First-principles data

[DD-PBE0 on HSE06 geometries] baddeleyite-type hafnia, Cr atom occupying a Hf lattice site, charge +1, spin 1/2, about C1 symmetry, nucleus: Cr with 6 O at 1.64 to 2.22 Å, part of the defect and with the most spin: net spin on the atom (in its Voronoi cell) = 1.185 electrons
[r2SCAN on r2SCAN+rVV10 geometries] bare, unpassivated amorphous InGaZnO4, surface Zn atom (bonded to 3 O, and to Cl of the adsorbate; 1.7 Å below the adsorbate-free surface's top heavy atom) beside intact adsorbed SiMe3Cl, θ = 0.86 nm⁻² (remark: one small patch, and a learned potential made the glass; at best metastable, as a reacted form is lower): Bader charge of Zn (ground state) = 1.27 e, Bader charge of Zn (with the core hole, counting its charge) = 1.85 e
[B3LYP-D4/C-PCM] first intermediate of Ge–Sn bond scission in GeH2(OH)-SnH3 (GeSn cluster model) by HF in water, 3 further explicit waters, etchant at 1 mol/L, associative path; at this point: adduct: Ge-Sn distance (bond to the leaving group) = 2.614 Å, Ge-F distance (new bond) = 1.905 Å, angle between the new bond and the bond to the leaving group = 98 degrees
[r2SCAN+rVV10] initially bare GaAs(110), after adsorbing 1.5 Cl per nm², reaction Cl(g) → Cl(surface), 1.35 nm² cell (remark: this method missed its lab check on metals): mean reaction energy (from zero up to this coverage) = -3.01 eV
[r²SCAN] fcc Al(111) under a thin melt-quenched Si3N4 layer, layer of 51 atoms per nm², mean of 2 samples, 111 Å² surface cell (remark: a learned potential made the layer): mean Al-N bond length between added atoms and the substrate = 1.95 Å, mean Al-Si bond length between added atoms and the substrate = 2.67 Å
[HSE06] an O vacancy near the interface of amorphous Al2O3 on amorphous InGaZn4O7, 5.1 Å into the amorphous Al2O3 from interface 2, at a site bonded to 3 Al (remark: one site in one model): net spin moment (charge state +1) = 1 μB, shortest distance across the vacancy, Al-Al (charge state +1) = 2.65 Å, largest Hirshfeld spin of one atom, on Al (charge state +1) = 0.39 μB
[HSE06-D3(BJ)//r2SCAN+rVV10] β-Si3N4(0001) surface with 6.0 NH2/nm² and 6.0 NH/nm², reaction N-H* + MgCp2 → N-Mg(C5H5)* + CpH (first ligand exchange), periodic surface cell, 1.50 nm² (remark: r2SCAN+rVV10 missed its lab check on barriers; a higher saddle may lie on the way; includes a rearrangement after desorption): overall barrier (largest rise from any state to a later one, desorption included) = 1.45 eV
[HSE06 on r2SCAN geometries] silicon carbide (space group F-43m), substitutional Bi solute on the Si site at a coherent (111) twin boundary, twinned by rotation, not reflection, net charge +1 (remark: not checked against measurements): segregation energy (on the site nearest the fault plane, negative if bound, from the side of the polar fault on which the guest's energy is lower) = 0.066 eV, segregation energy (on the lowest site near the fault, negative if bound, from the side of the polar fault on which the guest's energy is lower) = -0.003 eV